DFT results

According to RPBE ΔSCF on r²SCAN+rVV10 geometries, a surface W atom (bonded to 10 W, and to Br of the adsorbate; level with the adsorbate-free surface's top heavy atom; one of 4 alike) beside reacted HfBr4 (split into Br2Hf (on W) and 2 × Br (on W)) on adsorbate-free W(110) (surface coverage 0.88 nm⁻²) (remark: its lab check passed, but had no case like this; other products may be lower) has a W 4f7/2 core-electron binding energy (CEBE) from E_F on a scale anchored to one measured line of 31.20 eV and a W 4f7/2 core-level shift with respect to the substrate line of -0.19 eV.